HSE06 hybrid DFT run on SnSeTe (I212121) finished: calculated bandgap = 1.89 eV
GW (G0W0@HSE06) run on rhombohedral Ga2Mg3O6 (R3m) finished: calculated bandgap = 5.06 eV
LDA (VWN) run on rhombohedral Fe3HfP2Ti (R3m) finished: calculated bandgap = 0.75 eV
r2SCAN meta-GGA run on tetragonal Cl8KNaTl2 (I-4), -3% strain along the [100] axis, no transverse cell relaxation finished: calculated bandgap = 2.54 eV
r2SCAN meta-GGA run on orthorhombic AlHf2Nb (Cmcm), uniaxial strain ∥ [001]: -3% finished: calculated bandgap = 0.00 eV
GW (G0W0@HSE06) run on rhombohedral AlF6Ir (R-3) finished: calculated bandgap = 7.03 eV
HISS run on tetragonal Ag2CuRu2 (I4/mmm) finished: calculated bandgap = 0.00 eV
DFT (PBEsol) run on orthorhombic MoSi3V4 (Cmmm), 2 GPa finished: calculated bandgap = 0.00 eV
DD-RSH-CAM run on monoclinic Al8C2OS7 (Cm), (010)-plane biaxial strain: +0.75% finished: calculated bandgap = 3.53 eV
SCAN+rVV10 run on rhombohedral As4Te3 (R-3m), (0001) in-plane biaxial strain of +2.4%, no out-of-plane cell relaxation finished: calculated bandgap = 0.00 eV
PBEsol+SOC run on tetragonal BaFeLaO6Ta (I-4), uniaxial strain ∥ [100]: -1.6% finished: calculated bandgap = 0.00 eV
MS2 run on AlN (aluminum nitride), sheared by +3% between the [1-100] and [11-20] axes finished: calculated bandgap = 4.62 eV [measured: unstrained AlN (wurtzite, P63mc): band gap = 6.2 eV (300 K, direct)]